First-principles data

Q: What does PBEsol ΔSCF on r2SCAN+rVV10 geometries give for a surface Al atom (bonded to 3 N and F; 1.8 Å below the adsorbate-free surface's top heavy atom) beside intact adsorbed ZrCl4 on AlN(0001) with 75% F coverage relative to the top-layer Al sites (at a coverage of 1.00/nm²) (remark: its lab check passed, but had no case like this; the slab has an unscreened polarization field; the slab's own field lowers the top's lines by roughly 0.55 eV against the substrate's; its calibration, in a metal, may not carry over; a bond of the surface opens)?
A: The Al 2p3/2 core-level binding energy (CLBE, from the surface's pre-adsorption vacuum level, aligned to one measured peak) is 80.66 eV.

Task: estimate the HSE06 ΔSCF on r2SCAN+rVV10 geometries result for an Al atom (in C4H10AlO2; bonded to 2 O, and to 3 O of the surface) of the adsorbed product of the step O-AlMe(OiPr)* + H2O2 → O-Al(OMe)(OiPr)* + H2O (earlier: AlMe2(OiPr) monomer binds at O-H and loses Me as CH4) on hydroxylated alpha-phase Al₂O₃ (0001) with 15.3 × 10¹⁴ bridging OH groups per cm² (at a coverage of 0.73/nm²) (remark: its lab check passed, but had no case like this; its calibration, in a metal, may not carry over; the product may have lower forms).
Answer: Al 2p3/2 core-level binding energy (CLBE, from the surface's pre-adsorption vacuum level, aligned to one measured peak) 77.59 eV